At the r²SCAN level, Rh$_{3}$Ce$_{2}$Ge$_{5}$ in Ibam shows a heat of formation of -0.9 eV/atom. At the r2SCAN+rVV10 level, C5H8N2O in P-1 shows a heat of formation of -0.2 eV/atom. According to r²SCAN, Ga$_{2}$In$_{4}$La$_{3}$ in C2/m has a heat of formation of -0.7 eV/atom. According to r2SCAN+rVV10, Pu$_{3}$BiRb$_{3}$Se$_{8}$ in C2/m has a heat of formation of -1.5 eV/atom. At the r2SCAN+rVV10 level, UCa$_{2}$Tl$_{3}$S$_{6}$ in C2/m shows a heat of formation of -1.5 eV/atom. According to r²SCAN, Ir$_{3}$Mn in P6$_{3}$/mmc has a heat of formation of -0.2 eV/atom. At the r²SCAN level, AgRhMgY in F$\bar{4}$3m shows a heat of formation of -0.4 eV/atom. At the r²SCAN level, ordered Zr$_{0.5}$Ti$_{0.5}$RhSb in Pm shows a heat of formation of -1.0 eV/atom. At the r²SCAN level, Bi$_{3}$Au$_{8}$Sr in R3m shows a heat of formation of -0.2 eV/atom. At the r²SCAN level, ordered Sr$_{0.5}$Ca$_{0.5}$Au$_{2}$ in P6/mmm shows a heat of formation of -0.8 eV/atom. At the r2SCAN+rVV10 level, Rb$_{2}$SeBr$_{4}$ in I4/mmm shows a heat of formation of -1.2 eV/atom. According to r²SCAN, Sc7Zr2 in Cmcm has a heat of formation of 0.0 eV/atom.